NaGeTeO₅ (space group C2/c)
functional: DFT (r2SCAN)
dNN(Ge–O): 1.76 Å
dNN(Te–O): 1.98 Å
dNN(Na–O): 2.33 Å

ordered NbTe₁.₅S₀.₅ (space group P3m1)
functional: r²SCAN+rVV10
electric field gradient (EFG) Vzz at sulfur nuclei: -1.64 ×10²¹ V/m²
EFG asymmetry parameter η at the S site: 0.00
magnitude of e²qQ/h at the S site: 2.75 MHz
highest NQR transition frequency for S: 1.37 MHz

C₁₁H₁₂N₄ (space group P1̄)
functional: r²SCAN+rVV10
formation energy: 0.0 eV per atom

BiU (space group R3̄m)
functional: r²SCAN+rVV10
interband imaginary permittivity ε″ at 3 eV: 12
interband imaginary permittivity ε″ at 5 eV: 12

RbH₂Cl (space group Pmmn)
functional: r²SCAN+rVV10 shifted to the HSE06 gap
refractive index na at 589 nm: 1.52
b-axis refractive index at 589 nm: 1.55
c-axis refractive index at 589 nm: 1.52

C₂₈H₂₀N₂ (space group P1̄)
functional: r²SCAN with spin–orbit coupling
r2SCAN Eg w/ SOC: 1.73 eV

Li₂TeO₃ (space group P1̄)
functional: r²SCAN with spin–orbit coupling
r2SCAN Eg w/ SOC: 3.79 eV

Zn₆Mn (space group Fm3̄m)
functional: DFT (r2SCAN)
average Bader volume per Mn atom: 12.7 Å³
average Bader volume per Zn atom: 15.4 Å³

Ti3Nb2Mo2 (space group C2/m)
functional: DFT (r2SCAN)
elastic stiffness constant C44: 56.9 GPa
elastic stiffness constant C55: 43.6 GPa
elastic stiffness constant C66: 20.3 GPa
elastic stiffness constant C15: -10.2 GPa
elastic stiffness constant C25: -5.9 GPa
elastic stiffness constant C35: 14.7 GPa

ZrTb₂S₅ (space group Pnma)
functional: DFT (r2SCAN)
elastic stiffness constant C11: 131 GPa
elastic stiffness constant C12: 69.5 GPa
elastic stiffness constant C13: 54.9 GPa
elastic stiffness constant C22: 174 GPa
elastic stiffness constant C23: 60.3 GPa
elastic stiffness constant C33: 154 GPa

Na4MgF6 (space group R-3c)
functional: hybrid DFT (HSE06)
computed smallest direct gap: 8.62 eV
computed band gap with SOC: 8.50 eV

C₂₂H₂₄N₄O₄Zn (space group P1̄)
functional: r²SCAN+rVV10
elastic stiffness constant C44: 11.6 GPa
elastic stiffness constant C55: 15.8 GPa
elastic stiffness constant C66: 13.7 GPa
elastic stiffness constant C14: -8.5 GPa
elastic stiffness constant C15: -4.8 GPa
elastic stiffness constant C16: 8.2 GPa